Relaxed structures from a DFT study of HCOOH adsorbed on Ru(0001) precovered with 1.9 chd per nm²

They can include metastable forms and reference structures, such as a clean host or a free molecule. Learned potentials proposed many of the starting structures, and made any amorphous part.

A slab (C19H26O2Ru100), relaxed in rev-vdW-DF2 with the first 50 atoms held:
147
Lattice="13.5531 0 0 -6.7765 11.7373 0 0 0 25" pbc="T T F"
Ru 0 1.565 6
Ru 2.711 1.565 6
Ru 5.421 1.565 6
Ru 8.132 1.565 6
Ru 10.842 1.565 6
Ru -1.355 3.912 6
Ru 1.355 3.912 6
Ru 4.066 3.912 6
Ru 6.777 3.912 6
Ru 9.487 3.912 6
Ru -2.711 6.26 6
Ru 0 6.26 6
Ru 2.711 6.26 6
Ru 5.421 6.26 6
Ru 8.132 6.26 6
Ru -4.066 8.607 6
Ru -1.355 8.607 6
Ru 1.355 8.607 6
Ru 4.066 8.607 6
Ru 6.776 8.607 6
Ru -5.421 10.955 6
Ru -2.711 10.955 6
Ru 0 10.955 6
Ru 2.711 10.955 6
Ru 5.421 10.955 6
Ru 1.355 0.782 8.138
Ru 4.066 0.782 8.138
Ru 6.777 0.782 8.138
Ru 9.487 0.782 8.138
Ru 12.198 0.782 8.138
Ru 0 3.13 8.138
Ru 2.711 3.13 8.138
Ru 5.421 3.13 8.138
Ru 8.132 3.13 8.138
Ru 10.843 3.13 8.138
Ru -1.355 5.477 8.138
Ru 1.355 5.477 8.138
Ru 4.066 5.477 8.138
Ru 6.777 5.477 8.138
Ru 9.487 5.477 8.138
Ru -2.711 7.825 8.138
Ru 0 7.825 8.138
Ru 2.711 7.825 8.138
Ru 5.421 7.825 8.138
Ru 8.132 7.825 8.138
Ru -4.066 10.172 8.138
Ru -1.355 10.172 8.138
Ru 1.355 10.172 8.138
Ru 4.066 10.172 8.138
Ru 6.777 10.172 8.138
Ru -2.702 10.95 10.247
Ru 0.006 1.557 10.277
Ru 2.711 1.569 10.264
Ru 5.414 1.565 10.281
Ru 8.131 1.567 10.284
Ru 10.838 1.557 10.284
Ru -1.354 3.92 10.276
Ru 1.359 3.922 10.256
Ru 4.065 3.909 10.272
Ru 6.79 3.914 10.293
Ru 9.494 3.92 10.264
Ru -2.703 6.259 10.264
Ru 0.002 6.258 10.253
Ru 2.713 6.257 10.268
Ru 5.424 6.253 10.274
Ru 8.124 6.26 10.264
Ru -4.071 8.602 10.288
Ru -1.362 8.607 10.284
Ru 1.36 8.607 10.289
Ru 4.059 8.614 10.26
Ru 6.765 8.604 10.286
Ru -5.409 10.96 10.282
Ru -0.003 10.956 10.284
Ru 2.705 10.955 10.263
Ru 5.415 10.961 10.255
Ru 6.792 0.789 12.344
Ru 9.475 0.789 12.341
Ru 12.167 0.796 12.322
Ru 0.004 3.129 12.327
Ru 5.455 3.139 12.32
Ru 8.15 3.091 12.334
Ru 10.854 3.081 12.323
Ru 1.349 5.46 12.318
Ru 4.049 5.458 12.323
Ru -0.012 7.824 12.327
Ru 5.399 7.861 12.35
Ru 8.119 7.87 12.321
Ru -4.072 10.165 12.321
Ru -1.339 10.202 12.325
Ru 1.329 10.187 12.344
Ru 6.794 10.175 12.313
Ru 1.328 0.778 12.399
Ru 4.069 0.805 12.384
Ru 2.76 3.158 12.382
Ru -1.352 5.428 12.385
Ru 6.783 5.46 12.407
Ru 9.527 5.463 12.361
Ru 2.683 7.815 12.39
Ru -2.708 7.857 12.396
Ru 4.123 10.2 12.379
H 0.227 2.968 14.358
H 6.905 3.262 14.37
C 10.139 5.604 14.44
H -0.357 7.769 14.385
C 5.05 8.304 14.445
H 1.632 9.885 14.435
C 2.431 0.43 14.492
C 3.589 1.298 14.455
C 3.272 2.756 14.468
C -1.982 5.181 14.463
C -3.628 7.036 14.47
C 3.917 7.41 14.466
C 4.705 9.755 14.452
C 1.091 0.937 14.575
O 6.803 5.667 14.583
C 2.565 7.892 14.567
C -2.542 7.969 14.575
H 4.166 3.345 14.733
H -1.903 4.111 14.724
H 4.102 6.343 14.674
H 8.907 7.402 14.678
H 5.595 10.36 14.707
H -4.187 11.102 14.719
H 0.341 0.2 14.884
H 1.841 7.126 14.869
H -2.834 8.982 14.876
H 4.482 0.945 14.993
H 9.411 4.983 14.98
H 5.96 7.96 14.953
C 0.839 2.345 15.085
C -1.193 7.514 15.106
C 2.294 9.281 15.125
C 2.121 3.107 15.413
O 6.896 3.53 15.376
H 1.931 4.193 15.411
H -0.092 5.67 15.435
C -1.137 6.021 15.424
C 3.562 10.082 15.419
H 3.341 11.161 15.418
C 6.849 4.831 15.496
H 0.17 2.302 15.965
H -0.928 8.114 15.998
H 1.675 9.194 16.038
H 2.43 2.833 16.444
H -1.538 5.871 16.449
H 3.907 9.819 16.442
H 6.849 5.166 16.548

A slab (C19H26O2Ru100), relaxed in rev-vdW-DF2 with the first 50 atoms held:
147
Lattice="13.5531 0 0 -6.7765 11.7373 0 0 0 25" pbc="T T F"
Ru 0 1.565 6
Ru 2.711 1.565 6
Ru 5.421 1.565 6
Ru 8.132 1.565 6
Ru 10.842 1.565 6
Ru -1.355 3.912 6
Ru 1.355 3.912 6
Ru 4.066 3.912 6
Ru 6.777 3.912 6
Ru 9.487 3.912 6
Ru -2.711 6.26 6
Ru 0 6.26 6
Ru 2.711 6.26 6
Ru 5.421 6.26 6
Ru 8.132 6.26 6
Ru -4.066 8.607 6
Ru -1.355 8.607 6
Ru 1.355 8.607 6
Ru 4.066 8.607 6
Ru 6.776 8.607 6
Ru -5.421 10.955 6
Ru -2.711 10.955 6
Ru 0 10.955 6
Ru 2.711 10.955 6
Ru 5.421 10.955 6
Ru 1.355 0.782 8.138
Ru 4.066 0.782 8.138
Ru 6.777 0.782 8.138
Ru 9.487 0.782 8.138
Ru 12.198 0.782 8.138
Ru 0 3.13 8.138
Ru 2.711 3.13 8.138
Ru 5.421 3.13 8.138
Ru 8.132 3.13 8.138
Ru 10.843 3.13 8.138
Ru -1.355 5.477 8.138
Ru 1.355 5.477 8.138
Ru 4.066 5.477 8.138
Ru 6.777 5.477 8.138
Ru 9.487 5.477 8.138
Ru -2.711 7.825 8.138
Ru 0 7.825 8.138
Ru 2.711 7.825 8.138
Ru 5.421 7.825 8.138
Ru 8.132 7.825 8.138
Ru -4.066 10.172 8.138
Ru -1.355 10.172 8.138
Ru 1.355 10.172 8.138
Ru 4.066 10.172 8.138
Ru 6.777 10.172 8.138
Ru 1.349 3.914 10.25
Ru 0.021 1.554 10.279
Ru 2.703 1.561 10.281
Ru 5.433 1.567 10.269
Ru 8.131 1.575 10.252
Ru 10.846 1.571 10.285
Ru -1.357 3.906 10.258
Ru 4.069 3.919 10.267
Ru 6.784 3.922 10.256
Ru 9.493 3.924 10.265
Ru -2.707 6.25 10.279
Ru -0.007 6.256 10.28
Ru 2.709 6.257 10.278
Ru 5.417 6.265 10.277
Ru 8.127 6.263 10.301
Ru -4.079 8.613 10.275
Ru -1.348 8.61 10.278
Ru 1.352 8.617 10.28
Ru 4.072 8.616 10.265
Ru 6.778 8.614 10.283
Ru -5.419 10.944 10.262
Ru 2.694 10.945 10.29
Ru -2.711 10.954 10.273
Ru -0.005 10.964 10.258
Ru 5.414 10.951 10.254
Ru 4.094 0.839 12.302
Ru 9.493 0.813 12.317
Ru 12.192 0.79 12.316
Ru 0.051 3.128 12.308
Ru 5.401 3.138 12.308
Ru 8.126 3.129 12.302
Ru 10.859 3.138 12.338
Ru 2.732 3.153 12.331
Ru 1.379 5.47 12.328
Ru 4.036 5.484 12.332
Ru 0.035 7.782 12.314
Ru 2.72 7.803 12.329
Ru 5.387 7.822 12.324
Ru 8.104 7.826 12.318
Ru -2.69 7.854 12.324
Ru 4.066 10.142 12.32
Ru -4.019 10.187 12.344
Ru -1.356 10.16 12.34
Ru 1.408 0.794 12.445
Ru -1.321 5.453 12.43
Ru 6.731 5.473 12.412
Ru 9.482 5.539 12.445
Ru 1.346 10.133 12.447
Ru 6.777 0.847 12.481
Ru 6.732 10.152 12.487
H 9.689 0.928 14.24
H 12.032 0.954 14.239
H -2.574 8.184 14.193
H 4.669 4.217 14.347
C -0.004 10.498 14.339
C -4.99 11.199 14.335
C -2.417 4.511 14.377
C 6.425 0.171 14.513
H 11.285 3.42 14.53
C 9.78 5.015 14.526
C 9.56 6.431 14.528
H -0.828 9.767 14.494
C 7.505 10.205 14.519
H -3.943 10.838 14.467
C 1.525 0.856 14.614
C 7.464 1.154 14.59
C -1.29 5.388 14.6
O 6.714 5.512 14.613
C 1.343 10.051 14.619
C 6.144 10.637 14.598
H 5.418 0.412 14.867
H 2.395 1.461 14.895
H 8.998 4.329 14.864
H -0.356 4.892 14.892
H 8.564 6.746 14.852
C -2.864 7.358 14.939
H 1.448 8.999 14.91
H 7.79 9.212 14.879
C 12.615 0.333 15.002
C 8.863 0.724 15.003
H 7.157 2.137 14.96
H 5.429 9.893 14.964
H -0.728 7.336 15.341
C 0.285 1.147 15.429
H 0.052 2.225 15.395
O 4.888 4.355 15.355
C -1.588 6.645 15.389
H 3.239 10.671 15.433
C 2.188 10.999 15.442
C 5.979 5.062 15.5
H -3.239 8.014 15.749
H 11.874 0.316 15.824
H 9.209 1.389 15.818
H 0.508 0.905 16.489
H -1.709 6.361 16.456
H 1.844 10.932 16.496
H 6.225 5.247 16.561

A slab (C19H26O2Ru100), relaxed in rev-vdW-DF2 with the first 50 atoms held:
147
Lattice="13.5531 0 0 -6.7765 11.7373 0 0 0 25" pbc="T T F"
Ru 0 1.565 6
Ru 2.711 1.565 6
Ru 5.421 1.565 6
Ru 8.132 1.565 6
Ru 10.842 1.565 6
Ru -1.355 3.912 6
Ru 1.355 3.912 6
Ru 4.066 3.912 6
Ru 6.777 3.912 6
Ru 9.487 3.912 6
Ru -2.711 6.26 6
Ru 0 6.26 6
Ru 2.711 6.26 6
Ru 5.421 6.26 6
Ru 8.132 6.26 6
Ru -4.066 8.607 6
Ru -1.355 8.607 6
Ru 1.355 8.607 6
Ru 4.066 8.607 6
Ru 6.776 8.607 6
Ru -5.421 10.955 6
Ru -2.711 10.955 6
Ru 0 10.955 6
Ru 2.711 10.955 6
Ru 5.421 10.955 6
Ru 1.355 0.782 8.138
Ru 4.066 0.782 8.138
Ru 6.777 0.782 8.138
Ru 9.487 0.782 8.138
Ru 12.198 0.782 8.138
Ru 0 3.13 8.138
Ru 2.711 3.13 8.138
Ru 5.421 3.13 8.138
Ru 8.132 3.13 8.138
Ru 10.843 3.13 8.138
Ru -1.355 5.477 8.138
Ru 1.355 5.477 8.138
Ru 4.066 5.477 8.138
Ru 6.777 5.477 8.138
Ru 9.487 5.477 8.138
Ru -2.711 7.825 8.138
Ru 0 7.825 8.138
Ru 2.711 7.825 8.138
Ru 5.421 7.825 8.138
Ru 8.132 7.825 8.138
Ru -4.066 10.172 8.138
Ru -1.355 10.172 8.138
Ru 1.355 10.172 8.138
Ru 4.066 10.172 8.138
Ru 6.777 10.172 8.138
Ru -0.004 1.565 10.265
Ru 2.719 1.557 10.26
Ru 5.427 1.568 10.265
Ru 8.129 1.566 10.272
Ru 10.84 1.56 10.265
Ru -1.353 3.908 10.277
Ru 1.35 3.914 10.282
Ru 4.074 3.914 10.274
Ru 6.773 3.916 10.265
Ru 9.486 3.912 10.302
Ru -2.708 6.26 10.259
Ru -0.001 6.265 10.265
Ru 2.707 6.267 10.281
Ru 5.426 6.259 10.255
Ru 8.13 6.264 10.276
Ru -4.068 8.597 10.267
Ru -1.351 8.594 10.289
Ru 1.36 8.612 10.264
Ru 4.063 8.597 10.283
Ru 6.774 8.599 10.277
Ru -2.718 10.95 10.263
Ru -5.424 10.967 10.262
Ru 0.007 10.957 10.288
Ru 2.708 10.959 10.262
Ru 5.414 10.957 10.279
Ru 9.514 0.769 12.317
Ru 8.136 3.135 12.338
Ru 10.836 3.129 12.34
Ru 2.71 3.172 12.309
Ru -1.366 5.482 12.314
Ru 1.37 5.453 12.313
Ru 4.066 5.484 12.327
Ru 6.743 5.472 12.324
Ru 9.49 5.47 12.338
Ru 5.394 7.811 12.329
Ru 6.741 10.138 12.31
Ru -1.344 10.168 12.306
Ru 4.087 10.176 12.321
Ru 12.202 0.731 12.377
Ru 1.317 0.775 12.372
Ru 4.081 0.818 12.37
Ru 6.81 0.785 12.401
Ru -0.014 3.159 12.394
Ru 5.372 3.153 12.37
Ru -0.009 7.774 12.406
Ru 2.767 7.791 12.411
Ru 8.106 7.793 12.404
Ru -2.685 7.857 12.364
Ru -4.046 10.146 12.362
Ru 1.397 10.199 12.352
C 1.392 8.249 14.119
C 0.663 0.939 14.45
C 4.555 1.308 14.445
H 7.919 3.017 14.369
H 11.112 3.079 14.377
H 9.452 5.76 14.38
H 2.428 7.77 14.368
C -2.769 8.528 14.438
C -3.878 9.527 14.442
C 5.729 0.454 14.493
C 12.786 0.506 14.468
C 0.853 2.375 14.489
C 4.863 2.77 14.455
O 0.325 7.627 14.517
C 8.348 8.944 14.491
C 7.062 0.979 14.579
C -0.242 3.299 14.575
C 8.133 7.53 14.585
O 1.465 9.633 14.558
H 1.859 2.755 14.716
H 3.97 3.368 14.711
H -1.799 8.994 14.685
H 7.502 9.605 14.722
H -1.215 11.131 14.733
H 5.914 11.177 14.731
H 7.84 0.268 14.872
H 0.038 4.319 14.865
H 7.119 7.237 14.879
H 1.403 0.339 15.002
H 3.679 0.951 15.009
H 0.596 9.795 14.987
H -3.742 10.466 15.002
C 7.297 2.39 15.085
C -1.59 2.834 15.092
C 9.235 6.619 15.094
H 10.879 0.977 15.407
C 11.919 1.341 15.412
C 6.007 3.141 15.401
H 6.181 4.23 15.389
H -2.156 6.657 15.367
C -3.01 7.353 15.389
H 7.955 2.35 15.974
H -1.866 3.434 15.98
H 8.877 6.081 15.992
H 12.308 1.199 16.443
H 5.695 2.873 16.433
H -3.07 7.76 16.421

A slab (C19H26O2Ru100), relaxed in rev-vdW-DF2 with the first 50 atoms held:
147
Lattice="13.5531 0 0 -6.7765 11.7373 0 0 0 25" pbc="T T F"
Ru 0 1.565 6
Ru 2.711 1.565 6
Ru 5.421 1.565 6
Ru 8.132 1.565 6
Ru 10.842 1.565 6
Ru -1.355 3.912 6
Ru 1.355 3.912 6
Ru 4.066 3.912 6
Ru 6.777 3.912 6
Ru 9.487 3.912 6
Ru -2.711 6.26 6
Ru 0 6.26 6
Ru 2.711 6.26 6
Ru 5.421 6.26 6
Ru 8.132 6.26 6
Ru -4.066 8.607 6
Ru -1.355 8.607 6
Ru 1.355 8.607 6
Ru 4.066 8.607 6
Ru 6.776 8.607 6
Ru -5.421 10.955 6
Ru -2.711 10.955 6
Ru 0 10.955 6
Ru 2.711 10.955 6
Ru 5.421 10.955 6
Ru 1.355 0.782 8.138
Ru 4.066 0.782 8.138
Ru 6.777 0.782 8.138
Ru 9.487 0.782 8.138
Ru 12.198 0.782 8.138
Ru 0 3.13 8.138
Ru 2.711 3.13 8.138
Ru 5.421 3.13 8.138
Ru 8.132 3.13 8.138
Ru 10.843 3.13 8.138
Ru -1.355 5.477 8.138
Ru 1.355 5.477 8.138
Ru 4.066 5.477 8.138
Ru 6.777 5.477 8.138
Ru 9.487 5.477 8.138
Ru -2.711 7.825 8.138
Ru 0 7.825 8.138
Ru 2.711 7.825 8.138
Ru 5.421 7.825 8.138
Ru 8.132 7.825 8.138
Ru -4.066 10.172 8.138
Ru -1.355 10.172 8.138
Ru 1.355 10.172 8.138
Ru 4.066 10.172 8.138
Ru 6.777 10.172 8.138
Ru 2.706 1.568 10.241
Ru -2.702 6.258 10.242
Ru 2.711 10.958 10.24
Ru -0.003 1.567 10.283
Ru 5.42 1.558 10.262
Ru 8.128 1.563 10.267
Ru 10.842 1.57 10.269
Ru -1.351 3.914 10.277
Ru 1.348 3.911 10.289
Ru 4.081 3.902 10.29
Ru 6.768 3.918 10.277
Ru 9.487 3.91 10.268
Ru 0.002 6.264 10.265
Ru 2.717 6.263 10.281
Ru 5.42 6.261 10.257
Ru 8.134 6.281 10.287
Ru -4.058 8.611 10.263
Ru -1.363 8.606 10.29
Ru 1.351 8.616 10.264
Ru 4.047 8.601 10.29
Ru 6.777 8.598 10.275
Ru 0.006 10.949 10.291
Ru -5.416 10.954 10.274
Ru -2.711 10.961 10.291
Ru 5.423 10.958 10.27
Ru 1.333 0.75 12.312
Ru 6.814 0.81 12.342
Ru 9.494 0.815 12.317
Ru 12.202 0.783 12.324
Ru 2.709 3.139 12.325
Ru 8.18 3.149 12.307
Ru 10.831 3.107 12.32
Ru -1.336 5.482 12.307
Ru 1.361 5.45 12.306
Ru 4.088 5.482 12.328
Ru 6.768 5.491 12.326
Ru 9.5 5.451 12.323
Ru 0.013 7.783 12.347
Ru 5.42 7.81 12.326
Ru -4.108 10.191 12.348
Ru -1.354 10.171 12.308
Ru 4.085 10.195 12.327
Ru 6.738 10.201 12.308
Ru -0.031 3.132 12.414
Ru 5.476 3.147 12.448
Ru 8.096 7.858 12.446
Ru 4.037 0.751 12.468
Ru -2.657 7.805 12.475
Ru 2.706 7.775 12.451
Ru 1.345 10.223 12.474
H 2.52 3.329 14.216
H 9.488 5.175 14.219
H 4.325 10.337 14.222
C 5.841 1.814 14.331
H 11.557 2.012 14.349
C 1.384 8.144 14.349
C -4.468 8.817 14.341
C 4.778 0.822 14.505
H 6.886 1.459 14.481
H 0.565 7.409 14.507
C -3.074 8.404 14.512
C 1.04 9.557 14.514
H -4.689 9.898 14.495
C 3.416 1.256 14.569
C 5.577 3.209 14.614
O 0.053 3.27 14.616
C -2.755 7.009 14.572
C 2.734 7.697 14.62
C 8.018 7.88 14.616
C 2.082 10.536 14.574
H 2.694 0.523 14.94
H 6.448 3.803 14.915
H 2.83 6.649 14.926
H -1.755 6.762 14.943
H 7.065 8.327 14.922
H -2.366 9.146 14.893
H 0.04 9.796 14.89
H 1.793 11.525 14.941
H -1.717 11.573 14.887
C 3.109 2.691 14.963
C 9.721 6.013 14.968
C 3.486 10.111 14.97
O 11.748 2.172 15.362
C 4.327 3.498 15.413
H 4.094 4.576 15.38
H 7.591 5.901 15.362
C 8.401 6.649 15.408
H 4.659 8.33 15.36
C 3.605 8.651 15.409
C -0.698 2.855 15.506
H 2.352 2.673 15.768
H 10.119 5.375 15.78
H 3.832 10.78 15.78
H 4.534 3.25 16.475
H 8.498 6.947 16.474
H 3.302 8.584 16.476
H -0.462 3.06 16.566
